Simulation summary

- FrAgGeF6 (P312, no. 149): r2SCAN ab-plane hole mass 32 m_0